With r2SCAN, we obtain for the (010) surface of V3Al (space group Cmmm) (6.4 Å film) a surface formation energy of 2.15 J/m^2.